Relaxed structures from a DFT study of Ge on Si's site next to Mg on Si's site in SiC (P63mc)

They can include metastable forms and reference structures, such as a clean host or a free molecule. Learned potentials proposed many of the starting structures, and made any amorphous part.

A periodic cell (C80GeMgSi78, net moment 2 μB), relaxed in HSE06:
160
Lattice="-6.1558 10.6622 0 7.6948 -2.6655 -10.0772 -12.3116 -5.3311 0" pbc="T T T"
Si 0 -5.295 -10.057
Si -1.534 -2.663 -10.072
Si 1.539 -2.658 -10.075
Si 7.679 -2.671 -10.075
Si 4.617 -2.65 -10.073
Si -7.737 2.644 -10.068
Si 1.554 2.658 -10.073
Si 0.003 5.33 -10.074
Si -1.49 2.642 -10.044
Si -3.068 5.385 -10.039
C -6.156 -5.33 -8.19
C -3.076 -5.332 -8.189
C -7.695 -2.667 -8.188
C -4.615 -2.662 -8.19
C -1.537 -2.663 -8.186
C 1.537 -2.664 -8.188
C 4.616 -2.662 -8.188
C -9.234 -0.001 -8.192
C -6.155 0.006 -8.197
C -3.078 0.008 -8.194
C -0.002 0.001 -8.188
C 3.075 0 -8.189
C -10.774 2.664 -8.188
C -7.695 2.663 -8.189
C -1.53 2.663 -8.169
C 1.541 2.664 -8.186
C -6.151 5.337 -8.18
C -3.077 5.343 -8.166
C 0 5.331 -8.187
C -4.613 2.688 -8.016
Si -4.618 -6.219 -7.561
Si -6.154 -3.552 -7.562
Si -3.077 -3.552 -7.561
Si -0.001 -3.55 -7.55
Si -7.689 -0.885 -7.565
Si -4.616 -0.877 -7.568
Si -1.545 -0.883 -7.559
Si 1.535 -0.888 -7.56
Si 4.615 -0.886 -7.562
Si -9.233 1.774 -7.559
Si 3.079 1.777 -7.558
Si -7.689 4.44 -7.563
Si 1.541 4.442 -7.557
Si -0.001 7.108 -7.557
Si -6.145 1.784 -7.544
Si -3.085 1.785 -7.538
Si 0.005 1.775 -7.546
Si -4.614 4.443 -7.522
Si -1.537 4.444 -7.549
Si -3.08 7.116 -7.547
C -7.702 -6.222 -5.672
C -9.234 -3.555 -5.665
C -6.154 -3.554 -5.666
C -3.079 -3.554 -5.666
C -10.772 -0.889 -5.663
C -7.694 -0.887 -5.671
C -4.617 -0.875 -5.675
C -1.542 -0.889 -5.663
C 1.531 -0.892 -5.668
C -12.313 1.776 -5.666
C -9.232 1.775 -5.669
C 0.005 1.776 -5.655
C -10.773 4.443 -5.664
C -7.683 4.436 -5.673
C -1.539 4.444 -5.656
C -6.16 7.11 -5.658
C -3.083 7.111 -5.662
C -6.167 1.771 -5.645
C -3.062 1.774 -5.64
C -4.615 4.465 -5.631
Si -6.166 -5.337 -5.053
Si -7.694 -2.66 -5.055
Si -4.617 -2.648 -5.063
Si 3.068 -0.005 -5.055
Si -9.22 5.323 -5.061
Si -10.77 -2.665 -5.038
Si -1.542 -2.664 -5.039
Si -12.311 0.001 -5.037
Si -9.232 0 -5.043
Si -6.158 0.002 -5.039
Si -3.076 0.004 -5.036
Si -0.005 -0.002 -5.039
Si -10.769 2.662 -5.048
Si -7.694 2.661 -5.037
Si -4.616 2.669 -5.047
Si -1.534 2.666 -5.03
Si -6.153 5.334 -5.03
Si -3.077 5.336 -5.027
Si -4.621 7.996 -5.038
Si -1.546 7.993 -5.047
C -9.26 -5.342 -3.172
C -7.694 -2.656 -3.168
C -4.618 -2.593 -3.185
C -9.231 -0.001 -3.154
C -0.009 -0.003 -3.15
C -13.87 2.648 -3.171
C -10.762 2.66 -3.171
C -4.616 2.665 -3.15
C -12.371 5.291 -3.156
C -9.171 5.293 -3.186
C -10.772 -2.666 -3.148
C -12.309 0.001 -3.148
C -6.159 0.005 -3.148
C -3.076 0.009 -3.147
C -7.69 2.659 -3.148
C -1.534 2.67 -3.142
C -6.148 5.329 -3.144
C -3.075 5.327 -3.143
C -7.7 7.994 -3.147
C -4.624 7.992 -3.15
Si -7.739 -4.436 -2.567
Ge -10.759 6.225 -2.555
Si -10.785 -4.446 -2.525
Si -12.309 -1.774 -2.516
Si -9.234 -1.775 -2.524
Si -6.16 -1.762 -2.526
Si -3.073 -1.759 -2.521
Si -13.853 0.881 -2.515
Si -10.768 0.887 -2.52
Si -7.694 0.888 -2.521
Si -4.618 0.892 -2.52
Si -1.54 0.894 -2.519
Si -15.394 3.546 -2.528
Si -12.324 3.498 -2.528
Si -9.225 3.539 -2.526
Si -6.152 3.551 -2.519
Si -3.079 3.551 -2.518
Si -7.678 6.215 -2.52
Si -4.612 6.215 -2.518
Si -6.16 8.883 -2.519
C -12.314 3.364 -0.711
C -14.069 6.344 -0.715
C -10.801 -4.444 -0.629
C -12.311 -1.779 -0.623
C -9.241 -1.769 -0.627
C -6.153 -1.773 -0.625
C -13.867 0.858 -0.623
C -10.756 0.865 -0.626
C -7.693 0.888 -0.624
C -4.62 0.888 -0.624
C -1.542 0.893 -0.624
C -15.392 3.545 -0.633
C -9.233 3.55 -0.628
C -3.084 3.543 -0.623
C -6.155 3.551 -0.623
C -7.671 6.219 -0.624
C -4.613 6.215 -0.623
C -10.555 6.348 -0.636
C -9.22 8.906 -0.624
C -6.157 8.882 -0.624
Si -10.776 -2.667 0
Si -12.31 -0.001 -0.003
Si -13.846 2.642 -0.015
Si -10.779 2.65 -0.012
Si -7.694 2.664 0
Si -4.619 2.662 0
Si -1.539 2.668 -0.001
Mg -12.324 5.299 -0.008
Si -3.081 5.316 0.001
Si -4.618 7.99 -0.003

A periodic cell (C80GeMgSi78, charge +1, net moment 3 μB), relaxed in HSE06:
160
Lattice="-6.1558 10.6622 0 7.6948 -2.6655 -10.0772 -12.3116 -5.3311 0" pbc="T T T"
Si 0.001 -5.323 -10.074
Si -6.164 -0.006 -10.073
Si -3.071 -0.003 -10.074
Si -7.704 2.662 -10.073
Si -4.625 2.661 -10.063
Si -1.526 2.661 -10.058
Si -3.076 5.343 -10.06
C -6.156 -5.33 -8.157
C -3.065 -5.325 -8.202
C -7.706 -2.66 -8.202
C -4.605 -2.657 -8.202
C -1.535 -2.663 -8.189
C 1.54 -2.664 -8.188
C 4.616 -2.678 -8.201
C -9.237 -0.001 -8.192
C -6.159 -0.001 -8.187
C -3.074 0.004 -8.189
C -0.002 0.002 -8.191
C 3.066 0.006 -8.203
C -10.774 2.653 -8.202
C -7.697 2.663 -8.187
C -4.621 2.663 -8.179
C -1.533 2.664 -8.176
C 1.538 2.666 -8.189
C -6.15 5.334 -8.189
C -3.077 5.334 -8.178
C 0 5.33 -8.189
Si -4.587 -6.236 -7.593
Si -3.072 -3.55 -7.566
Si 0.002 -3.552 -7.558
Si -6.155 -3.52 -7.593
Si -7.699 -0.886 -7.562
Si -4.613 -0.878 -7.566
Si -1.538 -0.886 -7.558
Si 1.531 -0.888 -7.562
Si 4.586 -0.905 -7.592
Si -9.234 1.772 -7.562
Si -6.158 1.776 -7.555
Si -3.076 1.78 -7.555
Si 0.002 1.776 -7.553
Si 3.073 1.778 -7.564
Si -7.684 4.441 -7.566
Si -4.615 4.441 -7.556
Si -1.537 4.443 -7.554
Si 1.538 4.442 -7.559
Si -3.082 7.106 -7.556
Si -0.001 7.104 -7.564
C -7.907 -6.342 -5.736
C -9.239 -3.552 -5.665
C -3.072 -3.55 -5.667
C -6.154 -3.314 -5.738
C -10.775 -0.89 -5.663
C -7.703 -0.87 -5.666
C -4.605 -0.854 -5.674
C -1.543 -0.886 -5.663
C 1.51 -0.89 -5.666
C -12.312 1.772 -5.665
C -9.222 1.761 -5.666
C -6.154 1.777 -5.663
C -3.073 1.786 -5.662
C -0.001 1.777 -5.659
C -10.563 4.325 -5.738
C -7.659 4.437 -5.675
C -4.611 4.437 -5.664
C -1.536 4.442 -5.661
C -6.155 7.108 -5.664
C -3.094 7.087 -5.662
Mg -6.159 -5.333 -5.111
Si -1.531 -2.66 -5.039
Si -7.727 -2.638 -5.025
Si -4.581 -2.619 -5.04
Si -9.243 -0.005 -5.033
Si -6.156 0.007 -5.039
Si -3.068 0.017 -5.037
Si -0.016 0.006 -5.034
Si 3.029 0.012 -5.026
Si -10.765 2.625 -5.025
Si -7.688 2.663 -5.04
Si -4.615 2.664 -5.038
Si -1.537 2.669 -5.037
Si 1.53 2.668 -5.036
Si -9.176 5.34 -5.04
Si -6.136 5.335 -5.038
Si -3.077 5.314 -5.035
Si -0.001 5.323 -5.036
Si -1.552 7.949 -5.024
Si -4.621 7.995 -5.038
C -4.613 -2.597 -3.17
C -6.16 0.007 -3.153
C -7.69 2.66 -3.153
C -4.616 2.665 -3.15
C -9.172 5.301 -3.17
C -6.142 5.331 -3.153
C -7.695 7.997 -3.151
C -4.618 7.996 -3.151
C -9.255 -5.331 -3.145
C -10.775 -2.664 -3.147
C -7.699 -2.662 -3.144
C -12.31 -0.001 -3.147
C -9.234 0 -3.149
C -3.073 0.014 -3.149
C -0.008 0.001 -3.147
C -13.861 2.648 -3.145
C -10.771 2.661 -3.145
C -1.537 2.669 -3.149
C -3.077 5.324 -3.148
C -12.373 5.296 -2.964
Si -10.789 -4.44 -2.514
Si -7.744 -4.428 -2.499
Si -12.314 -1.777 -2.517
Si -9.24 -1.772 -2.514
Si -6.16 -1.759 -2.518
Si -3.066 -1.756 -2.518
Si -13.855 0.874 -2.514
Si -10.771 0.882 -2.514
Si -7.694 0.89 -2.519
Si -4.618 0.891 -2.521
Si -1.54 0.897 -2.517
Si -12.324 3.505 -2.499
Si -9.22 3.542 -2.518
Si -3.078 3.55 -2.518
Si -15.397 3.55 -2.516
Si -6.153 3.554 -2.522
Ge -10.746 6.235 -2.506
Si -7.67 6.219 -2.517
Si -4.611 6.218 -2.521
Si -6.157 8.885 -2.52
C -10.777 -4.442 -0.624
C -12.313 -1.777 -0.621
C -9.232 -1.773 -0.625
C -6.154 -1.777 -0.625
C -13.852 0.885 -0.623
C -10.769 0.889 -0.625
C -7.694 0.89 -0.625
C -4.618 0.889 -0.627
C -1.54 0.891 -0.621
C -12.313 3.543 -0.604
C -15.391 3.553 -0.624
C -9.233 3.556 -0.625
C -6.159 3.556 -0.63
C -3.078 3.552 -0.622
C -13.861 6.224 -0.604
C -7.693 6.219 -0.624
C -4.619 6.22 -0.629
C -9.233 8.884 -0.627
C -6.157 8.882 -0.629
C -10.767 6.222 -0.542
Si -10.769 -2.663 -0.01
Si -12.307 0.003 -0.009
Si -9.23 0.002 0
Si -6.156 0.002 -0.001
Si -3.08 -0.003 -0.01
Si -0.003 -0.006 -0.011
Si -7.694 2.666 -0.002
Si -4.623 2.667 -0.012
Si -1.54 2.666 0
Si -6.155 5.331 -0.002
Si -3.084 5.331 -0.011
Si -7.694 7.995 -0.002
Si -4.62 7.995 -0.004

A periodic cell (C80GeMgSi78, net moment 2 μB), relaxed in HSE06:
160
Lattice="-6.1558 10.6622 0 7.6948 -2.6655 -10.0772 -12.3116 -5.3311 0" pbc="T T T"
Si -6.155 -5.331 -10.075
Si -0.002 -5.326 -10.07
Si -6.158 -0.003 -10.074
Si -7.704 2.667 -10.067
Si -4.628 2.662 -10.071
Si -1.532 2.663 -10.063
Si -3.076 5.337 -10.063
C -6.148 -5.334 -8.165
C -3.062 -5.325 -8.209
C -7.705 -2.662 -8.205
C -4.603 -2.657 -8.207
C -1.534 -2.662 -8.191
C 1.542 -2.664 -8.189
C 4.618 -2.677 -8.204
C -9.235 -0.003 -8.192
C -6.159 -0.002 -8.186
C -3.072 0.004 -8.19
C -0.001 0.002 -8.192
C 3.067 0.006 -8.205
C -10.773 2.652 -8.208
C -7.699 2.662 -8.182
C -4.62 2.663 -8.18
C -1.532 2.664 -8.178
C 1.539 2.665 -8.191
C -6.148 5.337 -8.186
C -3.075 5.335 -8.179
C 0.001 5.329 -8.192
Si -4.574 -6.241 -7.56
Si -3.071 -3.556 -7.567
Si 0.003 -3.552 -7.557
Si -6.151 -3.527 -7.601
Si -7.698 -0.888 -7.561
Si -4.612 -0.88 -7.567
Si -1.538 -0.887 -7.559
Si 1.534 -0.888 -7.562
Si 4.597 -0.902 -7.598
Si -9.235 1.772 -7.555
Si -6.158 1.776 -7.554
Si -3.076 1.78 -7.557
Si 0.002 1.776 -7.554
Si 3.076 1.778 -7.565
Si -7.685 4.443 -7.559
Si -4.613 4.441 -7.556
Si -1.535 4.443 -7.556
Si 1.54 4.442 -7.56
Si -3.078 7.107 -7.557
Si 0.005 7.107 -7.564
C -7.922 -6.344 -5.743
C -9.239 -3.554 -5.664
C -3.07 -3.557 -5.671
C -6.156 -3.3 -5.749
C -10.772 -0.891 -5.664
C -7.699 -0.879 -5.665
C -4.603 -0.857 -5.675
C -1.542 -0.888 -5.664
C 1.511 -0.89 -5.666
C -9.219 1.749 -5.662
C -12.306 1.777 -5.667
C -6.151 1.774 -5.662
C -3.07 1.785 -5.663
C 0.001 1.776 -5.66
C -10.6 4.35 -5.745
C -7.646 4.44 -5.671
C -4.603 4.437 -5.663
C -1.53 4.444 -5.662
C -6.152 7.108 -5.663
C -3.091 7.088 -5.663
Mg -6.132 -5.35 -5.092
Si -10.749 2.667 -5.051
Si -9.201 5.306 -5.067
Si -1.535 -2.668 -5.042
Si -7.726 -2.646 -5.017
Si -4.577 -2.626 -5.041
Si -12.306 0.001 -5.039
Si -9.237 -0.003 -5.035
Si -6.154 0.004 -5.04
Si -3.066 0.015 -5.038
Si -0.016 0.004 -5.034
Si 3.03 0.012 -5.018
Si -7.689 2.664 -5.045
Si -4.614 2.663 -5.04
Si -1.534 2.67 -5.039
Si 1.532 2.669 -5.035
Si -6.134 5.329 -5.042
Si -3.073 5.315 -5.036
Si -4.62 7.995 -5.038
Si -1.544 7.952 -5.023
C -4.615 -2.602 -3.171
C -6.159 0.006 -3.153
C -3.073 0.011 -3.15
C -10.775 2.671 -3.154
C -7.69 2.66 -3.155
C -4.615 2.665 -3.151
C -1.536 2.67 -3.151
C -9.18 5.3 -3.181
C -6.142 5.331 -3.154
C -7.696 7.995 -3.153
C -4.618 7.996 -3.152
C -9.257 -5.33 -3.14
C -10.775 -2.664 -3.147
C -7.701 -2.664 -3.139
C -12.309 0.002 -3.149
C -9.235 0 -3.149
C -0.009 0.001 -3.148
C -13.861 2.652 -3.144
C -3.075 5.325 -3.149
C -12.398 5.305 -3.015
Si -10.786 -4.441 -2.512
Si -7.721 -4.444 -2.488
Si -12.312 -1.774 -2.519
Si -9.237 -1.772 -2.513
Si -6.161 -1.764 -2.52
Si -3.071 -1.764 -2.522
Si -13.852 0.881 -2.516
Si -10.771 0.897 -2.523
Si -7.695 0.891 -2.523
Si -4.618 0.89 -2.523
Si -1.54 0.896 -2.518
Si -12.326 3.546 -2.508
Si -9.227 3.547 -2.527
Si -15.395 3.553 -2.516
Si -6.156 3.554 -2.526
Si -3.077 3.551 -2.52
Ge -10.779 6.213 -2.518
Si -7.682 6.213 -2.526
Si -4.613 6.218 -2.523
Si -6.159 8.882 -2.522
C -10.779 -4.442 -0.623
C -12.312 -1.776 -0.624
C -9.232 -1.771 -0.626
C -6.154 -1.778 -0.624
C -13.852 0.885 -0.625
C -10.768 0.892 -0.63
C -7.693 0.89 -0.627
C -4.618 0.888 -0.629
C -1.54 0.891 -0.623
C -12.314 3.54 -0.606
C -15.39 3.555 -0.622
C -9.234 3.557 -0.628
C -6.158 3.556 -0.631
C -3.078 3.552 -0.625
C -13.872 6.23 -0.594
C -7.695 6.218 -0.628
C -4.619 6.22 -0.63
C -9.233 8.883 -0.629
C -6.157 8.881 -0.632
C -10.767 6.223 -0.547
Si -10.767 -2.662 -0.006
Si -12.305 0.004 -0.013
Si -9.232 0.003 -0.003
Si -6.156 0 -0.003
Si -3.078 -0.004 -0.012
Si -10.771 2.666 0
Si -7.697 2.668 -0.005
Si -4.622 2.667 -0.014
Si -6.157 5.331 -0.005
Si -3.083 5.331 -0.013
Si -7.694 7.994 -0.005
Si -4.618 7.996 -0.004
Si -6.158 10.656 -0.007

A periodic cell (C80GeMgSi78, charge -1, net moment 1 μB), relaxed in HSE06:
160
Lattice="-6.1558 10.6622 0 7.6948 -2.6655 -10.0772 -12.3116 -5.3311 0" pbc="T T T"
Si 4.612 -2.65 -10.076
Si 1.554 2.661 -10.075
Si 0.001 5.331 -10.076
Si -1.495 2.638 -10.044
Si -3.081 5.383 -10.045
C -6.157 -5.33 -8.191
C -3.076 -5.331 -8.191
C -7.696 -2.666 -8.189
C -4.616 -2.662 -8.191
C -1.537 -2.663 -8.186
C 1.536 -2.665 -8.19
C 4.614 -2.663 -8.188
C -9.233 0.001 -8.195
C -6.154 0.006 -8.199
C -3.075 0.004 -8.192
C -0.001 0.001 -8.188
C 3.074 0 -8.19
C -10.776 2.665 -8.19
C -7.69 2.666 -8.199
C -1.529 2.661 -8.167
C 1.542 2.665 -8.187
C -6.152 5.332 -8.193
C -3.078 5.341 -8.169
C 0 5.331 -8.188
C -4.599 2.676 -8.01
Si -4.616 -6.218 -7.563
Si -6.154 -3.551 -7.562
Si -3.076 -3.553 -7.564
Si -0.003 -3.56 -7.56
Si -7.687 -0.881 -7.568
Si -4.616 -0.875 -7.57
Si -1.546 -0.886 -7.56
Si 1.534 -0.89 -7.56
Si 4.615 -0.887 -7.562
Si -9.224 1.781 -7.568
Si -6.137 1.789 -7.55
Si 3.08 1.778 -7.557
Si -7.685 4.438 -7.57
Si -1.54 4.443 -7.551
Si 1.543 4.445 -7.559
Si -3.082 7.113 -7.55
Si -0.001 7.109 -7.558
Si -3.088 1.782 -7.533
Si 0.005 1.775 -7.546
Si -4.619 4.432 -7.534
C -7.703 -6.222 -5.673
C -9.233 -3.554 -5.666
C -6.155 -3.554 -5.667
C -3.079 -3.554 -5.667
C -10.772 -0.888 -5.664
C -7.695 -0.886 -5.674
C -4.616 -0.875 -5.674
C -1.54 -0.89 -5.662
C 1.532 -0.891 -5.669
C -12.314 1.777 -5.666
C -9.232 1.777 -5.674
C 0.007 1.776 -5.654
C -10.774 4.444 -5.668
C -7.684 4.437 -5.675
C -1.539 4.443 -5.656
C -6.16 7.109 -5.662
C -3.083 7.111 -5.663
C -6.168 1.771 -5.646
C -3.056 1.769 -5.633
C -4.615 4.465 -5.635
Si -4.618 -2.648 -5.062
Si -4.615 2.667 -5.054
Si -9.22 5.322 -5.062
Si -6.168 -5.336 -5.045
Si -10.768 -2.665 -5.035
Si -7.694 -2.659 -5.048
Si -1.541 -2.666 -5.041
Si -12.311 0.002 -5.036
Si -9.231 0.003 -5.044
Si -6.16 0.004 -5.04
Si -3.075 0.003 -5.033
Si -0.003 -0.002 -5.038
Si 3.069 -0.003 -5.046
Si -10.768 2.664 -5.048
Si -7.694 2.662 -5.04
Si -1.533 2.665 -5.027
Si -6.153 5.334 -5.034
Si -3.079 5.336 -5.029
Si -4.622 7.996 -5.039
Si -1.546 7.995 -5.044
C -9.258 -5.338 -3.173
C -7.694 -2.653 -3.172
C -4.62 -2.594 -3.186
C -9.232 0.002 -3.156
C -0.009 -0.001 -3.15
C -13.868 2.651 -3.17
C -10.762 2.662 -3.172
C -4.616 2.666 -3.153
C -12.38 5.293 -3.162
C -9.174 5.295 -3.186
C -4.624 7.994 -3.151
C -10.771 -2.665 -3.147
C -12.309 0.003 -3.148
C -6.159 0.007 -3.15
C -3.077 0.008 -3.145
C -7.69 2.661 -3.149
C -1.533 2.672 -3.141
C -6.149 5.331 -3.145
C -3.075 5.328 -3.144
C -7.701 7.995 -3.148
Ge -10.771 6.221 -2.555
Si -10.781 -4.445 -2.516
Si -7.742 -4.427 -2.518
Si -12.307 -1.772 -2.514
Si -9.23 -1.773 -2.515
Si -6.166 -1.764 -2.526
Si -3.077 -1.761 -2.52
Si -13.853 0.886 -2.513
Si -10.767 0.892 -2.516
Si -7.696 0.889 -2.521
Si -4.62 0.892 -2.521
Si -1.541 0.894 -2.517
Si -12.321 3.508 -2.517
Si -9.227 3.541 -2.526
Si -15.391 3.554 -2.525
Si -6.153 3.551 -2.521
Si -3.08 3.553 -2.518
Si -7.681 6.214 -2.521
Si -4.612 6.218 -2.518
Si -6.16 8.884 -2.518
C -12.303 3.365 -0.705
C -14.012 6.322 -0.706
C -10.81 -4.446 -0.624
C -12.314 -1.776 -0.622
C -6.163 -1.774 -0.628
C -9.245 -1.75 -0.623
C -13.869 0.86 -0.622
C -10.755 0.868 -0.623
C -7.696 0.89 -0.625
C -4.625 0.888 -0.624
C -1.55 0.893 -0.623
C -9.233 3.548 -0.628
C -3.086 3.544 -0.623
C -15.389 3.555 -0.634
C -6.156 3.553 -0.624
C -7.673 6.218 -0.623
C -4.613 6.219 -0.624
C -10.55 6.348 -0.639
C -9.224 8.905 -0.623
C -6.16 8.884 -0.624
Si -10.772 -2.665 -0.007
Si -7.721 -2.671 -0.017
Si -12.31 0.003 -0.006
Si -9.236 0 0
Si -6.163 0 -0.002
Si -0.015 0.001 -0.001
Si -10.789 2.647 -0.017
Si -16.921 2.67 -0.007
Si -13.836 2.653 -0.022
Si -7.696 2.663 -0.002
Si -4.621 2.662 -0.001
Si -1.54 2.669 -0.003
Mg -12.363 5.303 -0.007
Si -3.08 5.319 -0.001
Si -15.396 5.35 -0.023

A periodic cell (C80GeMgSi78, charge -2), relaxed in HSE06:
160
Lattice="-6.1558 10.6622 0 7.6948 -2.6655 -10.0772 -12.3116 -5.3311 0" pbc="T T T"
C -6.156 -5.329 -8.191
C -3.076 -5.331 -8.191
C -7.696 -2.669 -8.188
C -4.615 -2.661 -8.19
C -1.536 -2.663 -8.187
C 1.537 -2.667 -8.192
C 4.615 -2.661 -8.189
C -9.234 0 -8.194
C -6.158 0.002 -8.196
C -3.076 0.005 -8.194
C -0.001 0.002 -8.19
C 3.074 -0.001 -8.19
C -10.778 2.665 -8.189
C -7.695 2.663 -8.197
C -1.531 2.665 -8.176
C 1.544 2.664 -8.187
C -6.152 5.33 -8.194
C -3.076 5.337 -8.178
C 0 5.331 -8.189
C -4.618 2.665 -7.995
Si -4.615 -6.218 -7.561
Si -6.152 -3.551 -7.559
Si -3.075 -3.552 -7.564
Si -0.001 -3.563 -7.563
Si -7.688 -0.883 -7.567
Si -4.616 -0.873 -7.57
Si -1.547 -0.883 -7.563
Si 1.532 -0.892 -7.564
Si 4.615 -0.888 -7.561
Si -9.226 1.781 -7.567
Si -0.003 1.78 -7.556
Si 3.078 1.777 -7.557
Si -7.683 4.436 -7.571
Si -1.544 4.44 -7.558
Si 1.54 4.444 -7.561
Si -3.081 7.103 -7.56
Si -0.003 7.107 -7.56
Si -6.14 1.787 -7.545
Si -3.094 1.789 -7.542
Si -4.616 4.423 -7.543
C -7.701 -6.221 -5.673
C -9.233 -3.556 -5.665
C -6.154 -3.553 -5.666
C -3.078 -3.553 -5.668
C -10.773 -0.888 -5.663
C -7.697 -0.888 -5.672
C -4.617 -0.874 -5.675
C -1.54 -0.89 -5.663
C 1.532 -0.892 -5.671
C -12.314 1.778 -5.666
C -9.235 1.776 -5.672
C 0.007 1.777 -5.658
C -10.773 4.445 -5.667
C -7.684 4.436 -5.676
C -1.538 4.444 -5.657
C -6.16 7.109 -5.664
C -3.082 7.111 -5.667
C -6.176 1.766 -5.64
C -3.054 1.77 -5.636
C -4.614 4.466 -5.637
Si -4.616 -2.647 -5.054
Si -4.617 2.666 -5.061
Si -9.219 5.323 -5.054
Si -6.165 -5.335 -5.032
Si -10.769 -2.666 -5.036
Si -7.692 -2.662 -5.044
Si -1.541 -2.666 -5.039
Si -12.312 0.002 -5.036
Si -9.231 0.002 -5.042
Si -6.161 0.002 -5.036
Si -3.075 0.005 -5.034
Si -0.003 -0.001 -5.04
Si 3.07 -0.005 -5.045
Si -10.77 2.666 -5.044
Si -7.696 2.661 -5.036
Si -1.534 2.665 -5.03
Si -6.151 5.332 -5.035
Si -3.079 5.335 -5.032
Si -4.621 7.994 -5.041
Si -1.547 7.995 -5.044
C -9.258 -5.34 -3.172
C -7.693 -2.657 -3.17
C -4.616 -2.594 -3.189
C -9.232 0.001 -3.155
C -0.009 0 -3.151
C -13.869 2.651 -3.171
C -10.764 2.665 -3.17
C -4.615 2.666 -3.155
C -12.372 5.297 -3.161
C -9.172 5.297 -3.189
C -4.624 7.993 -3.152
C -10.77 -2.665 -3.147
C -12.307 0.005 -3.147
C -6.159 0.004 -3.147
C -3.075 0.01 -3.146
C -7.692 2.662 -3.147
C -1.531 2.673 -3.142
C -6.146 5.331 -3.146
C -3.073 5.329 -3.145
C -7.7 7.995 -3.148
Si -10.779 -4.447 -2.514
Si -7.734 -4.435 -2.51
Si -12.306 -1.771 -2.513
Si -9.226 -1.775 -2.513
Si -6.159 -1.77 -2.521
Si -3.078 -1.761 -2.513
Si -13.852 0.888 -2.511
Si -10.766 0.896 -2.513
Si -7.694 0.89 -2.519
Si -4.62 0.892 -2.521
Si -1.541 0.896 -2.517
Si -12.325 3.518 -2.509
Si -9.229 3.549 -2.521
Si -15.391 3.553 -2.524
Si -6.153 3.552 -2.521
Si -3.08 3.552 -2.52
Ge -10.759 6.228 -2.505
Si -7.681 6.212 -2.513
Si -4.611 6.217 -2.518
Si -6.161 8.884 -2.518
C -12.316 3.36 -0.701
C -14.023 6.313 -0.702
C -10.815 -4.447 -0.623
C -12.311 -1.773 -0.621
C -9.241 -1.75 -0.622
C -6.154 -1.78 -0.629
C -13.87 0.856 -0.62
C -10.752 0.872 -0.621
C -7.693 0.891 -0.624
C -4.623 0.889 -0.625
C -1.547 0.902 -0.623
C -3.086 3.543 -0.624
C -15.392 3.553 -0.633
C -9.233 3.559 -0.628
C -6.153 3.554 -0.624
C -7.654 6.215 -0.62
C -4.605 6.217 -0.623
C -10.608 6.314 -0.618
C -9.218 8.923 -0.62
C -6.157 8.886 -0.624
Si -13.849 -2.659 -0.003
Si -10.769 -2.666 -0.007
Si -7.711 -2.68 -0.022
Si -12.307 0.007 -0.006
Si -9.234 0.001 -0.002
Si -6.159 -0.01 -0.007
Si -3.077 0.014 -0.002
Si -0.016 0.002 -0.002
Si -16.921 2.669 -0.008
Si -13.835 2.653 -0.023
Si -10.792 2.661 -0.022
Si -7.703 2.671 -0.006
Si -4.623 2.66 -0.003
Mg -12.325 5.324 -0.009
Si -6.14 5.332 -0.002
Si -3.078 5.318 -0.001
Si -15.395 5.351 -0.023
Si -9.222 5.351 0.001
Si -10.751 7.997 0
Si -7.697 7.995 -0.006
